Computed values

Calculations on OsIr4Ga6Ge2 (space group I4122) with r2SCAN yield a magnetization M of 0.00 μB per atom.
With r²SCANh, we obtain for MnPd2F6 (space group C2/m) a ΔE_f of -1.99 eV per atom.
With optB86b-vdW, we obtain for Ba4O3 (space group R-3m) a magnetization M of 0.00 μB per atom.
With HSE06, we obtain for NaTaO3 (space group R-3c) a magnetization M of 0.00 μB per atom.
With r2SCAN, we obtain for NaBaAg (space group Cmcm) a r2SCAN resistivity of a square wire of width 8 nm at 300 K, including any spin-orbit correction of 50.1 micro-ohm cm, a Drude relaxation time at 300 K (r2SCAN, with any spin-orbit correction) of 12.5 fs, an electrical resistivity due to phonon scattering at 77 K in the Ziman approximation, using r2SCAN with any correction for spin-orbit interaction of 8.57 micro-ohm cm, a r2SCAN plasma energy including any spin-orbit correction of 3.22 eV, a phonon-limited TCR at 300 K (r2SCAN, including any SOC correction) of 0.339 % per K and a ratio of worst-direction to best-direction resistivity in r2SCAN, after any SOC correction of 1.36.
Calculations on AgNbO3 (space group C2/m) with r2SCAN yield a D_calc of 5.80 g/cc, an energy above the lowest-energy combination of other phases of -19 meV/atom and an E_coh per atom of 5.66 eV per atom. Experimentally, AgNbO3 (perovskite type) has a density of 6.782 g/cm³ (X-ray cell volume).
Calculations on Ba3MgTe2S3 (21-30) (space group P6_3/mcm) with r²SCAN+rVV10 yield a surface energy σ of 0.46 J/m².
Calculations on Cs3CuSiTe3Se (space group Cm) with r2SCAN yield a magnetization M of 0.00 μB per atom.